amorphous Si$_{3}$N$_{4}$ with areal densities of 4.3 × 10¹⁴ NH$_{2}$/cm² and 4.3 × 10¹⁴ NH/cm², surface N atom (bonded to H and Si, and to C of the adsorbate; donating an H bond to N; 0.6 Å below the adsorbate-free surface's top heavy atom) beside reacted 2,2,6,6-tetramethyl-3,5-heptanedione (enol) (inserted into a surface Si-N bond), areal coverage of 0.43 per square nanometer by PBEsol ΔSCF on r²SCAN+rVV10 geometries (remark: its lab check passed, but had no case like this; one small patch, and a learned potential made the glass; the surface is metastable, as it has a lower form; other products may be lower) -> N 1s core ionization energy (relative to the vacuum level of the surface with no adsorbate, calibrated using one experimental peak) 401.68 eV, ΔBE(N 1s) vs. the substrate peak 0.51 eV
wurtzite AlN in P6$_{3}$mc, Sc$_{Al}$–Vac$_{Al}$, charge 0, spin 3/2, about Cs symmetry, nucleus: N with 2 Al at 1.83 Å and 1 Sc at 2.00 Å, 3.23 Å from the atom with the most spin by hybrid DFT (HSE06) -> smallest-magnitude principal value of the ¹⁴N hyperfine tensor 3.79 MHz, ¹⁴N A-tensor eigenvalue of intermediate magnitude 3.88 MHz, A(¹⁴N) principal value (largest in magnitude) 23.3 MHz, core-polarization contribution to the ¹⁴N isotropic hyperfine coupling constant -6.78 MHz
the gas-phase dissociation AsMe2(OSiMe3) → AsMe(OSiMe3) + CH3 by PBE0-D3(BJ)//ωB97X-D3(BJ) (remark: not checked against measurements) -> 0 K bond dissociation energy 2.66 eV
orthorhombic NiSi in Pnma, Cl randomly substituted for Si, c = 12.0/100 per lattice site, or 24% relative to Si sites only by r²SCAN on PBEsol geometries (remark: a cell changed shape, which a film might not allow) -> g(E$_{F}$), electronic density of states per atom at the Fermi level 0.38 states/(eV atom)
bare Pt(111), Cl atom (in ClF; bonded to F, and to Pt of the surface) of reacted ClF3 (split into ClF (on Pt) and 2 × F (on Pt)), coverage 0.94 per nm² by r²SCAN+rVV10 (remark: other products may be lower) -> bond distance R(Cl–F) 1.69 Å, adsorbate–surface Cl–Pt bond length 2.33 Å, vertical position with respect to the top non-H surface atom prior to adsorption 2.4 Å
product complex of the gas-phase abstraction Cu(dmap)2 + OH → Cu(CH3N(CH3)CH2C(CH3)O)(dmap) + H2O, singlet; dmap: 1-dimethylamino-2-propoxide by PW6B95-D3(BJ)//ωB97X-D3(BJ) (remark: not checked against measurements) -> ΔH(298 K) relative to separated reactants -271.0 kJ mol⁻¹
Ge–Si bond oxidation by peracetic acid in water (Ge(OH)$_{2}$F–SiH$_{3}$ cluster model of SiGe), 3 additional explicit water molecules, 1 M etchant, stepwise oxidation by LC-ωPBE-D3(BJ)/SMD//B3LYP-D4 (remark: this method missed its lab check; the change with temperature is unreliable; ωB97M-V's barriers for Ge and SiGe are far above those from measured etch rates) -> log10 of the Eyring rate constant per bond (s⁻¹) at 80 °C and 1 M etchant -0.3
cubic diamond (C), In$_{C}$, charge +1, spin 1, about C3v symmetry, nucleus: In with 12 C at 1.88 to 2.59 Å, part of the defect, 1.93 Å from the atom with the most spin by hybrid DFT (HSE06) -> indium-115 quadrupole coupling constant eQV_zz/h -761 MHz, electric field gradient asymmetry parameter 0.00, net spin within the atom's Voronoi cell 0.148 electrons, local s-channel spin population (PAW-sphere projection) -0.017 electrons, integrated p spin density inside the atomic PAW sphere 0.262 electrons, d-projected spin magnetization within the atom's PAW sphere 0.077 electrons
diamond cubic Si in Fd-3m, B on Si's site next to Te on Si's site, charge 0, spin 1/2, about Cs symmetry by hybrid DFT (HSE06) (remark: the cell is far too small for this state; sensitive to the k-mesh) -> integrated spin density summed over all B sites 0.05 electrons, integrated spin density summed over all Si sites 0.94 electrons, integrated spin density summed over all Te sites 0.01 electrons
α-cristobalite SiO$_{2}$(101) surface with 4.9 single silanol groups/nm², reaction La-O-H* + SiH(NMe2)3 → La-O-SiH(NMe2)2* + HNMe2 (next cycle's ligand exchange; following O-H* + LaCp3 → O-La(C5H5)2* + CpH and then O-La(C5H5)2* + H2O → O-La(C5H5)(OH)* + CpH and then O-La(C5H5)(OH)* + H2O → O-La(OH)2* + CpH; the grafted La is bonded to two O and two OH of the surface), slab area 1.63 nm² per cell by r²SCAN+rVV10 (remark: the reference surface relaxed to a lower form; the starting fragment isn't quite the equation's) -> outward dipole moment change Δμ per cell after the reaction step, relative to the surface before it, excluding any gas-phase product 0.56 e Å
4H-SiC, complex formed by a substitutional P impurity at the C site and a substitutional vanadium impurity at the Si site, 4H polytype, q = +1, S = 1/2, kk configuration on C and Si sites, near-Cs symmetry by PBEsol on HSE06 geometries -> integrated spin density summed over all C sites 0.07 electrons, integrated spin density summed over all P sites 0.01 electrons, integrated spin density summed over all Si sites 0.10 electrons, integrated spin density summed over all V sites 0.82 electrons
fluorinated hexagonal wurtzite (P6_3mc) ZnO(10$\bar{1}$0) with 11.9 F/nm², ligand transfer F* + Sn(CH3)4 → CH3* + SnF(CH3)3, which hands CH3 to a top Zn atom (originally bonded to 4 F and 1 O), 1.34 nm^2 surface supercell by r²SCAN+rVV10 (remark: the surface is metastable, as it has a lower form) -> atomic charge of the reacting Zn atom at the transition state from Bader analysis 1.25 e, atomic charge of the reacting F atom at the transition state from Bader analysis -0.79 e, atomic charge of the reacting Sn atom at the transition state from Bader analysis 1.73 e, atomic charge of the reacting C atom at the transition state from Bader analysis -0.41 e